Calculated properties

formula & system & theory & stiffened longitudinal acoustic velocity along c [km s⁻¹] \\
\hline
wurtzite AlN co-doped with 25% Mg and 25% Zr on the cation sublattice, with the dopants restricted to every other basal plane & fully relaxed Al24Mg12Zr12N48 supercell & r2SCAN meta-GGA & 7.82 \\